* 2H-MoS2 (P63/mmc) doped on the Mo site to Nb/(Nb + Mo) = 12.5% (2.3×10²¹ cm⁻³), bulk layered crystal, periodic array of neutral dopants, at the undoped r2SCAN+rVV10 lattice, no spin-orbit coupling: TASK on r2SCAN+rVV10 geometries (remark: not checked against measurements) conduction band edge shift ΔEc on doping (lowest split level) 0.072 eV, unfolded spectral weight of the lowest component of the split conduction band minimum 69 %, ΔEC on doping, 2nd-lowest sublevel of the split edge 0.137 eV, unfolded spectral weight of the second-lowest component of the split conduction band minimum 18 %
* 2H-MoS2 (P63/mmc) doped on the S site to N/(N + S) = 6.25% (2.3×10²¹ cm⁻³), bulk layered crystal, periodic array of neutral dopants, at the undoped r2SCAN+rVV10 lattice, no spin-orbit coupling: LAK on r2SCAN+rVV10 geometries (remark: not checked against measurements; its carriers are neither clearly free nor bound) conduction band edge shift ΔEc on doping (lowest split level) 0.066 eV, unfolded spectral weight of the lowest component of the split conduction band minimum 41 %, ΔEC on doping, 2nd-lowest sublevel of the split edge 0.170 eV, unfolded spectral weight of the second-lowest component of the split conduction band minimum 22 %, energy shift due to doping of the third-lowest-lying level of the split conduction band bottom 0.266 eV, spectral weight of the third-lowest level into which the conduction band edge splits 21 %
* 1.0×10²¹ cm⁻³ Ge-doped SiC (polytype 4H, P63mc, C-site dopant fraction 2.08%), periodic array of neutral dopants, site beside 4 Si (quasi-cubic), at the undoped r2SCAN lattice, site symmetry 3m, no spin-orbit coupling: r2SCAN meta-GGA (remark: not checked against measurements; another form is close in energy, and other methods may prefer it) conduction band edge shift ΔEc on doping (lowest split level) -0.075 eV, unfolded spectral weight of the lowest component of the split conduction band minimum 17 %, ΔEC on doping, 2nd-lowest sublevel of the split edge -0.021 eV, unfolded spectral weight of the second-lowest component of the split conduction band minimum 54 %, energy shift due to doping of the third-lowest-lying level of the split conduction band bottom 0.083 eV, spectral weight of the third-lowest level into which the conduction band edge splits 15 %
* GaAs (space group F-43m) doped with 8.1×10²⁰ cm⁻³ Si occupying 3.7% of the Ga sublattice, periodic array of neutral dopants, at the undoped r2SCAN lattice, no spin-orbit coupling: HSE06 on r2SCAN geometries (remark: not checked against measurements) conduction band edge shift ΔEc on doping (lowest split level) -0.223 eV, unfolded spectral weight of the lowest component of the split conduction band minimum 78 %, ΔEC on doping, 2nd-lowest sublevel of the split edge 0.272 eV, unfolded spectral weight of the second-lowest component of the split conduction band minimum 21 %
* SiGe (space group F-43m) doped with 8.7×10²⁰ cm⁻³ C occupying 3.7% of the Si sublattice, ordered alloy, periodic array of neutral dopants, at the undoped r2SCAN lattice, no spin-orbit coupling: r2SCAN meta-GGA (remark: not checked against measurements) conduction band edge shift ΔEc on doping (lowest split level) -0.026 eV, unfolded spectral weight of the lowest component of the split conduction band minimum 57 %, ΔEC on doping, 2nd-lowest sublevel of the split edge 0.043 eV, unfolded spectral weight of the second-lowest component of the split conduction band minimum 40 %
* 3.0×10²¹ cm⁻³ In-doped SiC (polytype 4H, P63mc, C-site dopant fraction 6.25%), periodic array of neutral dopants, site beside 4 Si (hexagonal), at the undoped r2SCAN lattice, site symmetry 3m, no spin-orbit coupling: HSE06 on r2SCAN geometries (remark: not checked against measurements; another form is close in energy, and other methods may prefer it; the conduction band edge is ill-defined) dopant-induced energy shift of the lowest level arising from conduction-band-edge splitting in the majority-spin channel -3.192 eV, fraction of the majority-spin conduction-band-edge spectral weight in the lowest of its split levels 10 %, doping-induced shift of the second-lowest sublevel of the split conduction band edge (majority spin) 0.010 eV, spectral weight of the second-lowest level into which the conduction band edge splits (majority spin) 14 %, shift on doping of the third-lowest level into which the conduction band edge splits (majority spin) 0.157 eV, spectral weight of the third-lowest level into which the conduction band edge splits (majority spin) 41 %
* SiGe (space group F-43m) doped with 7.3×10²⁰ cm⁻³ Pb occupying 3.12% of the Si sublattice, ordered alloy, periodic array of neutral dopants, at the undoped r2SCAN lattice, no spin-orbit coupling: LAK on r2SCAN geometries (remark: not checked against measurements) conduction band edge shift ΔEc on doping (lowest split level) -0.009 eV, unfolded spectral weight of the lowest component of the split conduction band minimum 91 %, ΔEC on doping, 2nd-lowest sublevel of the split edge 0.118 eV, unfolded spectral weight of the second-lowest component of the split conduction band minimum 7 %
* 4H-SiC (P63mc) with P on 1.56% of the C sites (7.6×10²⁰ cm⁻³), periodic array of neutral dopants, site beside 4 Si (hexagonal), at the undoped r2SCAN lattice, site symmetry 3m, no spin-orbit coupling: TASK on r2SCAN geometries (remark: not checked against measurements; another form is close in energy, and other methods may prefer it) conduction band edge shift ΔEc on doping (lowest split level) -0.244 eV, unfolded spectral weight of the lowest component of the split conduction band minimum 30 %, ΔEC on doping, 2nd-lowest sublevel of the split edge -0.038 eV, unfolded spectral weight of the second-lowest component of the split conduction band minimum 66 %